* Mo<sub>3</sub>WBi<sub>12</sub>Te<sub>2</sub>O<sub>36</sub> (P1): r2SCAN meta-GGA formation energy -1.59 eV per atom
* BiAlMoO6 (Pna21): r2SCAN+U formation energy -2.20 eV per atom
* Ac<sub>2</sub>SrO<sub>4</sub> (I-42d): r2SCAN meta-GGA formation energy -3.35 eV per atom
* AlBO3 (Cc): r2SCAN meta-GGA formation energy -2.85 eV per atom
* ReO2 (Pbcn): DFT-LDA formation energy -1.88 eV per atom [experimental value: formation enthalpy -449 kJ/mol, or -1.55 eV/atom (orthorhombic, 298 K)]
* Sc3Zr2N5 (I4/mmm): r2SCAN meta-GGA formation energy -2.13 eV per atom
* skutterudite Ru<sub>4</sub>PrP<sub>12</sub>: r2SCAN meta-GGA formation energy -0.74 eV per atom
* AuAgS<sub>2</sub> (C2/m): optB86b-vdW formation energy -0.07 eV per atom
* Rb2Si4O9 (C2/m): r2SCAN meta-GGA formation energy -2.84 eV per atom [experimental value: Rb2Si4O9 (phase not stated): formation enthalpy -980.8 kcal/mol, or -2.835 eV/atom (single crystal, 298 K)]
* Ge3SiO8 (P21/c): r2SCAN meta-GGA formation energy -2.06 eV per atom
* NbTiCdLiO<sub>6</sub> (Pc): HSE06 hybrid DFT formation energy -2.48 eV per atom
* Re<sub>4</sub>Mo<sub>3</sub>Al<sub>4</sub>NaO<sub>27</sub> (Pmc2<sub>1</sub>): r2SCAN meta-GGA formation energy -2.22 eV per atom